{"formula": "single gas-phase pair of neutral Ar and Re atoms", "case": "pair energy minus the sum of the isolated-atom energies, lowest state found", "xc": "scalar-relativistic PBE0", "remark": "not checked against measurements", "pair interaction energy at an interatomic distance of 0.7 Å [eV]": 597.0, "pair interaction energy at an interatomic distance of 0.8 Å [eV]": 362.6, "pair interaction energy at an interatomic distance of 0.9 Å [eV]": 224.2}
{"formula": "an isolated pair of neutral Ag and Hf atoms", "case": "lowest electronic state found, relative to the separate atoms", "xc": "scalar-relativistic MP2", "remark": "not checked against measurements", "pair interaction energy at an interatomic distance of 0.45 Å [eV]": 5274.5, "pair interaction energy at an interatomic distance of 0.9 Å [eV]": 388.3, "pair interaction energy at an interatomic distance of 1 Å [eV]": 235.9}
{"formula": "single gas-phase pair of neutral Fe and Y atoms", "case": "pair energy minus the sum of the isolated-atom energies, lowest state found", "xc": "scalar-relativistic Hartree-Fock", "remark": "not checked against measurements", "pair interaction energy at an interatomic distance of 2 Å [eV]": 3.469}
{"formula": "an isolated pair of neutral In and Re atoms", "case": "lowest electronic state found, relative to the separate atoms", "xc": "scalar-relativistic PBE0", "remark": "not checked against measurements", "pair interaction energy at an interatomic distance of 0.4 Å [eV]": 8125.2, "pair interaction energy at an interatomic distance of 0.45 Å [eV]": 5612.7, "pair interaction energy at an interatomic distance of 0.5 Å [eV]": 3994.1, "pair interaction energy at an interatomic distance of 0.6 Å [eV]": 2177.2, "pair interaction energy at an interatomic distance of 0.7 Å [eV]": 1247.3, "pair interaction energy at an interatomic distance of 0.8 Å [eV]": 731.2}
{"formula": "an isolated pair of neutral Ru and Sb atoms", "case": "lowest electronic state found, relative to the separate atoms", "xc": "scalar-relativistic r2SCAN", "remark": "not checked against measurements", "pair interaction energy at an interatomic distance of 0.8 Å [eV]": 624.0, "pair interaction energy at an interatomic distance of 0.9 Å [eV]": 391.0, "pair interaction energy at an interatomic distance of 1 Å [eV]": 252.7, "pair interaction energy at an interatomic distance of 1.1 Å [eV]": 165.2, "pair interaction energy at an interatomic distance of 1.2 Å [eV]": 108.2, "pair interaction energy at an interatomic distance of 1.3 Å [eV]": 70.41}
{"formula": "single gas-phase pair of neutral Be and Co atoms", "case": "pair energy minus the sum of the isolated-atom energies, lowest state found", "xc": "scalar-relativistic ωB97M-V", "remark": "not checked against measurements", "pair interaction energy at an interatomic distance of 0.8 Å [eV]": 43.35, "pair interaction energy at an interatomic distance of 0.9 Å [eV]": 25.84, "pair interaction energy at an interatomic distance of 1 Å [eV]": 16.07, "pair interaction energy at an interatomic distance of 1.1 Å [eV]": 9.686, "pair interaction energy at an interatomic distance of 1.2 Å [eV]": 5.799, "pair interaction energy at an interatomic distance of 1.3 Å [eV]": 3.372}
{"formula": "an isolated pair of neutral Y and Tl atoms", "case": "lowest electronic state found, relative to the separate atoms", "xc": "scalar-relativistic r2SCAN", "remark": "not checked against measurements; lacks spin-orbit coupling, which matters here", "pair interaction energy at an interatomic distance of 1.1 Å [eV]": 180.1, "pair interaction energy at an interatomic distance of 1.2 Å [eV]": 119.7, "pair interaction energy at an interatomic distance of 1.3 Å [eV]": 80.92, "pair interaction energy at an interatomic distance of 1.4 Å [eV]": 55.36, "pair interaction energy at an interatomic distance of 1.5 Å [eV]": 38.12, "pair interaction energy at an interatomic distance of 1.6 Å [eV]": 26.29}
{"formula": "an isolated pair of neutral F and Ir atoms", "case": "lowest electronic state found, relative to the separate atoms", "xc": "scalar-relativistic ωB97M-V", "remark": "not checked against measurements; lacks spin-orbit coupling, which matters here", "pair interaction energy at an interatomic distance of 0.8 Å [eV]": 175.7, "pair interaction energy at an interatomic distance of 0.9 Å [eV]": 103.7, "pair interaction energy at an interatomic distance of 1 Å [eV]": 61.00, "pair interaction energy at an interatomic distance of 1.1 Å [eV]": 34.59, "pair interaction energy at an interatomic distance of 1.2 Å [eV]": 18.19, "pair interaction energy at an interatomic distance of 1.3 Å [eV]": 8.201}
{"formula": "single gas-phase pair of neutral Be and Rb atoms", "case": "pair energy minus the sum of the isolated-atom energies, lowest state found", "xc": "scalar-relativistic ωB97M-V", "remark": "not checked against measurements", "pair interaction energy at an interatomic distance of 0.1 Å [eV]": 10255.5, "pair interaction energy at an interatomic distance of 0.125 Å [eV]": 7096.6, "pair interaction energy at an interatomic distance of 0.15 Å [eV]": 5129.2, "pair interaction energy at an interatomic distance of 0.2 Å [eV]": 2952.3, "pair interaction energy at an interatomic distance of 0.25 Å [eV]": 1888.2, "pair interaction energy at an interatomic distance of 0.3 Å [eV]": 1304.0}
{"formula": "single gas-phase pair of neutral Li and In atoms", "case": "pair energy minus the sum of the isolated-atom energies, lowest state found", "xc": "scalar-relativistic MP2", "remark": "not checked against measurements", "pair interaction energy at an interatomic distance of 0.1 Å [eV]": 9840.9, "pair interaction energy at an interatomic distance of 0.125 Å [eV]": 6782.9, "pair interaction energy at an interatomic distance of 0.15 Å [eV]": 4934.2, "pair interaction energy at an interatomic distance of 0.2 Å [eV]": 2931.3, "pair interaction energy at an interatomic distance of 0.25 Å [eV]": 1891.5, "pair interaction energy at an interatomic distance of 0.3 Å [eV]": 1260.1}
{"formula": "an isolated pair of neutral B and S atoms", "case": "lowest electronic state found, relative to the separate atoms", "xc": "scalar-relativistic CCSD(T)", "remark": "not checked against measurements", "pair interaction energy at an interatomic distance of 0.3 Å [eV]": 882.6, "pair interaction energy at an interatomic distance of 0.35 Å [eV]": 615.5, "pair interaction energy at an interatomic distance of 0.4 Å [eV]": 438.6, "pair interaction energy at an interatomic distance of 0.45 Å [eV]": 319.8, "pair interaction energy at an interatomic distance of 0.5 Å [eV]": 238.8, "pair interaction energy at an interatomic distance of 0.6 Å [eV]": 142.6}
{"formula": "single gas-phase pair of neutral C and W atoms", "case": "pair energy minus the sum of the isolated-atom energies, lowest state found", "xc": "scalar-relativistic CCSD(T)", "remark": "not checked against measurements", "pair interaction energy at an interatomic distance of 0.2 Å [eV]": 7054.9, "pair interaction energy at an interatomic distance of 0.25 Å [eV]": 4295.9, "pair interaction energy at an interatomic distance of 0.3 Å [eV]": 2800.7, "pair interaction energy at an interatomic distance of 0.35 Å [eV]": 1890.2, "pair interaction energy at an interatomic distance of 0.4 Å [eV]": 1306.8, "pair interaction energy at an interatomic distance of 0.45 Å [eV]": 926.9}
{"formula": "single gas-phase pair of neutral Na and V atoms", "case": "pair energy minus the sum of the isolated-atom energies, lowest state found", "xc": "scalar-relativistic MP2", "remark": "not checked against measurements; less sure, as one determinant describes the pair poorly", "pair interaction energy at an interatomic distance of 1.8 Å [eV]": 2.487, "pair interaction energy at an interatomic distance of 2 Å [eV]": 1.087, "pair interaction energy at an interatomic distance of 2.2 Å [eV]": 0.270, "pair interaction energy at an interatomic distance of 2.4 Å [eV]": -0.178, "pair interaction energy at an interatomic distance of 2.6 Å [eV]": -0.405}
{"formula": "an isolated pair of neutral C and Ge atoms", "case": "lowest electronic state found, relative to the separate atoms", "xc": "scalar-relativistic PBE0", "remark": "not checked against measurements", "pair interaction energy at an interatomic distance of 0.125 Å [eV]": 9193.0, "pair interaction energy at an interatomic distance of 0.15 Å [eV]": 6628.9, "pair interaction energy at an interatomic distance of 0.2 Å [eV]": 3760.1, "pair interaction energy at an interatomic distance of 0.25 Å [eV]": 2345.8, "pair interaction energy at an interatomic distance of 0.3 Å [eV]": 1579.7, "pair interaction energy at an interatomic distance of 0.35 Å [eV]": 1114.3}
{"formula": "single gas-phase pair of neutral H and P atoms", "case": "pair energy minus the sum of the isolated-atom energies, lowest state found", "xc": "scalar-relativistic Hartree-Fock", "remark": "not checked against measurements", "pair interaction energy at an interatomic distance of 0.6 Å [eV]": 36.20, "pair interaction energy at an interatomic distance of 0.7 Å [eV]": 20.67, "pair interaction energy at an interatomic distance of 0.8 Å [eV]": 11.08, "pair interaction energy at an interatomic distance of 0.9 Å [eV]": 5.197, "pair interaction energy at an interatomic distance of 1 Å [eV]": 1.653, "pair interaction energy at an interatomic distance of 1.1 Å [eV]": -0.418}
{"formula": "single gas-phase pair of neutral Te and Ir atoms", "case": "pair energy minus the sum of the isolated-atom energies, lowest state found", "xc": "scalar-relativistic ωB97M-V", "remark": "not checked against measurements", "pair interaction energy at an interatomic distance of 0.4 Å [eV]": 8605.0, "pair interaction energy at an interatomic distance of 0.45 Å [eV]": 5982.9, "pair interaction energy at an interatomic distance of 0.5 Å [eV]": 4305.9, "pair interaction energy at an interatomic distance of 0.6 Å [eV]": 2393.8, "pair interaction energy at an interatomic distance of 0.7 Å [eV]": 1379.4, "pair interaction energy at an interatomic distance of 0.8 Å [eV]": 817.7}